Relaxed structures from a DFT study of the aqueous cleavage of the Si-C bond of Si(OH)3-CH3 (a cluster model of a low-k organosilicate) by F⁻; no further explicit waters

They can include metastable forms and fragments. Learned potentials proposed many of the starting structures.

The reactants' complex (1 C, 1 F, 6 H, 3 O and 1 Si atoms, charge -1, singlet), relaxed in B3LYP-D4 in a continuum of water:
12
pbc="F F F"
O 1.175 -0.443 -1.267
Si 0.027 0.333 -0.344
O -1.481 -0.097 -0.74
O 0.065 1.963 -0.675
C 0.507 -0.024 1.407
F -2.273 -2.336 -0.377
H 1.069 -0.413 -2.23
H -1.82 -1.099 -0.573
H 0.907 2.42 -0.532
H 0.464 -1.107 1.61
H 1.534 0.32 1.615
H -0.174 0.484 2.107

The products' complex (1 C, 1 F, 6 H, 3 O and 1 Si atoms, charge -1, singlet), relaxed in B3LYP-D4 in a continuum of water:
12
pbc="F F F"
O 1.264 0.71 -1.363
Si 1.986 0.01 -0.041
O 1.281 -1.465 0.252
O 3.537 -0.063 -0.155
C -2.031 0.112 0.215
F 1.463 0.936 1.214
H -1.655 -0.393 -0.687
H 0.319 -1.488 0.371
H 0.299 0.801 -1.352
H -1.621 1.132 0.26
H -1.714 -0.448 1.107
H -3.129 0.156 0.179

An intermediate (1 C, 1 F, 6 H, 3 O and 1 Si atoms, charge -1, singlet), relaxed in B3LYP-D4 in a continuum of water:
12
pbc="F F F"
O -0.674 0.622 -1.588
Si 0.231 -0.005 -0.223
O 0.574 -1.449 -1.056
O 1.364 1.26 -0.328
C -1.226 0.103 0.963
F 1.244 -0.67 1.147
H -0.15 0.673 -2.4
H 1.139 -2.032 -0.53
H 2.068 1.156 0.329
H -0.958 0.701 1.849
H -2.125 0.545 0.507
H -1.488 -0.904 1.33
